First-principles data

exchange reaction TaH3(CH3O)2(g) + SiH4(g) → TaH4(CH3O)(g) + SiH3OCH3(g) | ωB97X-D3(BJ) | d(Ta-O) for the reacting bond of reactant 1: 1.86 Å | Ta–O Mayer bond order in the first reactant (reacting bond): 1.14 | Ta partial charge in the first reactant (Hirshfeld scheme): 0.59 e | second reactant's reacting Si–H bond length: 1.48 Å | Mayer bond order of the reacting Si-H bond in the second reactant: 0.96 | Hirshfeld partial charge on the Si atom of the second reactant: 0.29 e
gas-phase conversion of Ta(CH3O)I4 to Ta(CH3O)2I3 via protonolysis by CH3OH with release of HI | ωB97X-D3(BJ) | Ta-O bond length in the first product (bond formed by the reaction): 1.86 Å | Ta-O Mayer BO (bond formed, product 1): 1.22 | Ta Hirshfeld charge (first product): 0.53 e | length of the new hydrogen–iodine bond in the second reaction product: 1.61 Å | MBO of the newly formed H–I bond in product 2: 0.99